Calculations on an added fluorine atom in amorphous Ru70Ta30 (averaged over supercells, no ZPE correction) with RPBE on rescaled r2SCAN geometries (remark: not checked against measurements; the glass itself settled at a site, which makes this unsure; a most stable site has a host atom moved to another place, and a lower one may have been missed; an unconverged hop may be higher; for H in metallic glasses such barriers are mostly above the measured ones; a learned potential made the glass) yield an activation energy for diffusion Q_d of 1.85 eV.
Calculations on an extra Cl atom in amorphous Ta4N5 (mean over cells, without zero-point energy) with PBEsol on rescaled r2SCAN geometries (remark: not checked against measurements; a most stable site has a host atom moved to another place, and a lower one may have been missed; an unconverged hop may be higher; leaves out a cell with no converged saddle; for H in metallic glasses such barriers are mostly above the measured ones; a learned potential made the glass) yield an activation energy for diffusion Q_d of 3.95 eV.
With r2SCAN, we obtain for an added chlorine atom in amorphous Al60Ti40 (in one cell, at the highest saddle of the easiest endless path, with nearby atoms Ti 2.29, Ti 2.30, Ti 2.32, Al 2.39, Al 2.40 Å away, without zero-point energy) (remark: not checked against measurements; the glass itself settled at a site, which makes this unsure; a most stable site has a host atom moved to another place, and a lower one may have been missed; the chain of hops may not join up in DFT; for H in metallic glasses such barriers are mostly above the measured ones; a learned potential made the glass) an activation energy for diffusion Q_d of 2.40 eV.
With RPBE on rescaled r2SCAN geometries, we obtain for an added chlorine atom in amorphous W2C (averaged over supercells, no ZPE correction) (remark: not checked against measurements; the glass itself settled at a saddle, which makes this unsure; a most stable site has a host atom moved to another place, and a lower one may have been missed; a site's energy may be too low, if the glass itself settled; for H in metallic glasses such barriers are mostly above the measured ones; a learned potential made the glass) an activation energy for diffusion Q_d of 3.50 eV.
With RPBE on rescaled r2SCAN geometries, we obtain for an extra C atom in amorphous Ta50Si20N30 (in one cell, at the highest saddle of the easiest endless path, with nearby atoms Si 1.89, Si 1.90, Ta 2.12, Ta 2.17, Ta 2.34 Å away, without zero-point energy) (remark: not checked against measurements; a most stable site has a host atom moved to another place, and a lower one may have been missed; for H in metallic glasses such barriers are mostly above the measured ones; a learned potential made the glass) an activation energy for diffusion Q_d of 2.27 eV.
With PBEsol on rescaled r2SCAN geometries, we obtain for an added sulfur atom in amorphous Ta2N (in one cell, at the highest saddle of the easiest endless path, with nearby atoms Ta 2.35, Ta 2.40, Ta 2.41, Ta 2.44, Ta 2.60, N 2.68, Ta 2.68 Å away, without zero-point energy) (remark: not checked against measurements; a most stable site has a host atom moved to another place, and a lower one may have been missed; an unconverged hop may be higher; for H in metallic glasses such barriers are mostly above the measured ones; a learned potential made the glass) an activation energy for diffusion Q_d of 3.44 eV.
With RPBE on rescaled r2SCAN geometries, we obtain for an added oxygen atom in amorphous TaB2 (averaged over supercells, no ZPE correction) (remark: not checked against measurements; a saddle's energy may be too low, if the glass itself settled; a most stable site has a host atom moved to another place, and a lower one may have been missed; one hop may have a higher saddle; an unconverged hop may be higher; for H in metallic glasses such barriers are mostly above the measured ones; a learned potential made the glass) an activation energy for diffusion Q_d of 2.85 eV.
Calculations on an added sulfur atom in amorphous Ti37Al27C36 (in one cell, at the highest saddle of the easiest endless path, with nearby atoms Al 2.24, Al 2.25, Al 2.35, Ti 3.14, Ti 3.14, Ti 3.28 Å away, without zero-point energy) with r2SCAN (remark: not checked against measurements; a site's energy may be too low, if the glass itself settled; a cell of the glass isn't fully settled; the settled glass's own saddles weren't calculated, which makes the barrier unsure; a most stable site has a host atom moved to another place, and a lower one may have been missed; for H in metallic glasses such barriers are mostly above the measured ones; a learned potential made the glass) yield an activation energy for diffusion Q_d of 2.62 eV.